compound, case, method, remark, "Zr 3d5/2 core-level binding energy (CLBE, from the surface's pre-adsorption vacuum level, aligned to one measured peak) [eV]"
"hydroxylated monoclinic ZrO2(-111), with 4.5 bridging OH per nm²", "surface Zr atom (bonded to 6 O, and to C of the adsorbate; 1.8 Å below the adsorbate-free surface's top heavy atom) beside intact adsorbed AlEt3, coverage 0.75 per nm²", PBEsol ΔSCF on r²SCAN+rVV10 geometries, "its lab check passed, but had no case like this; its calibration, in a metal, may not carry over; a bond of the surface opens; less sure, as electrons probably drifted into a level that the hole pulls down; less sure for a transition metal in a compound", 185.79